DFT results

We ran rev-vdW-DF2 on cyclo[C(CH2)CHCHCHCHCH] adsorbed on Mo(110) precovered with 9.1 O per nm² (supercell area of 1.75 nm²) and found that its q$_{ads}$ (Bader) is -0.84 e, its work-function difference between the surface with and without the adsorbate is -0.42 eV and its highest harmonic wavenumber of the adsorbate is 3098 cm⁻¹.
When Ru(10$\bar{1}$1) with adsorbed BOC(CH$_{3}$)(CHC(CH$_{3}$)(O)) is calculated with rev-vdW-DF2, the q$_{ads}$ (Bader) is -0.74 e, the ΔΦ upon adsorption (1 adsorbate per 0.93 nm²) is -0.57 eV and the highest harmonic wavenumber of the adsorbate is 3033 cm⁻¹.